Simulation summary

We ran DFT (PBEsol) on HgTl2PbBr4 (space group C2/m) and found that its enthalpy of formation is -0.81 eV atom⁻¹.